- Ba2Y3Si2O8F5 [Pba2]: r2SCAN elastic constant (C11) 171 GPa, elastic constant (C12) 74.2 GPa, elastic constant (C13) 65.9 GPa, elastic constant (C22) 190 GPa, elastic constant (C23) 72.6 GPa, elastic constant (C33) 116 GPa
- Cu5AuGe [Cmmm]: r2SCAN formation energy 0.08 eV/atom
- BaBiO2(NO3) [Cm]: r2SCAN field gradient Vzz (Ba) 4.11 ×10²¹ V/m², field gradient's asymmetry (Ba) 0.95, quadrupole coupling size (Ba) 23.5 MHz, highest NQR line (Ba) 13.4 MHz, field gradient Vzz (Bi) -40.0 ×10²¹ V/m², field gradient's asymmetry (Bi) 0.40
- Ba3Bi2 [R-3c]: HSE06 calculated band gap 1.08 eV
- C10H10Cl2HgN6O2 [P-1]: r²SCAN+rVV10 shear modulus 7.0 GPa, Young's modulus 18.3 GPa, Poisson ratio 0.31, density 2.59 g/cm³, hydrostatic bulk modulus 14.5 GPa, universal anisotropy index 5.4
- sillenite Bi25FeO40 [P23]: r²SCAN+U energy above hull 12 meV/atom, density 9.12 g/cm³, formation energy with spin-orbit coupling -1.198 eV/atom
- Sr6Zn5In [Cmmm]: r2SCAN wavelength (dip in reflectance) 740 nm, reflectance (dip in reflectance) 58 %
- samarium(III) bromide (SmBr3) [Cmcm]: r²SCAN+rVV10 electron mass (along a) 0.86 m_e, electron mass (along b) 1.4 m_e, electron mass (along c) 1.4 m_e